First-principles data

Within GGA-PBEsol, ordered Ga0.2Al0.8Sb [Imm2, No. 44] (-0.75% biaxial strain in the (010) plane) is found to have a maximum distance from Al to its first-shell neighbors of 2.667 Å and an ε_⊥ (normal to the (010) plane) of 0.500 %.
Within RPBE, Sb2TiFeO6 [Pmm2, No. 25] (remark: not the ground state) is found to have a total magnetic moment per atom of 0.40 μB/atom.
KCNSe [Pbcm, No. 57] was studied in r²SCAN, where its calculated smallest direct gap equals 4.197 eV.
Within GGA-PBE, Ti2Au [I4/mmm] (at 1.5 GPa) is found to have an atomic volume of 17.1 A^3/atom.
NbHf2N3 [I4/mmm, No. 139] was studied in r²SCAN, where its unit-cell edge length a equals 3.166 Å, its c equals 13.50 Å, its mass density equals 12.07 g/cc and its avg. NN distance r_NN equals 2.198 Å.
SnTe [Fm-3m] (on the lattice of GeTe) was studied in r²SCAN, where its G_Hill equals 33.76 GPa, its E_VRH equals 90.66 GPa, its elastic stiffness constant C11 equals 256.1 GPa, its elastic stiffness constant C12 equals 15.85 GPa, its elastic stiffness constant C44 equals 8.90 GPa and its polycrystalline Poisson's ratio ν (Hill average) equals 0.343.
Within WC, ordered Ge0.5Si0.5O2 [Cmmm, No. 65] is found to have a harmonic average of the effective mass of holes over crystal directions of 1.263 m_e.
GaInTe3 [C2/m, No. 12] was studied in SevenNet-l3i5 (machine-learned potential), where its atomic volume equals 33.8 A^3/atom.
NaMgAs [P4/nmm] (-0.75% uniaxial strain along [001]) was studied in GGA-PBE (remark: doubtful), where its static dielectric constant κ equals 18.7.
W3HfO8 [C2/m, No. 12] was studied in GGA-PBEsol, where its ΔH_f equals -2.27 eV/atom.
ordered PbSe0.5Te0.5 [P4/mmm, No. 123] was studied in MACE-MPA-0 (machine-learned potential), where its lowest zone-center optical phonon frequency (negative if imaginary) equals -52.31 cm⁻¹.
Li2Pb [Fm-3m] was studied in GGA-PBEsol, where its mass density equals 5.186 g/cc, its avg. NN distance r_NN equals 2.843 Å, its unit-cell edge length a equals 6.566 Å and its ⟨d⟩ from the Li site to its 4 NNs equals 2.843 Å.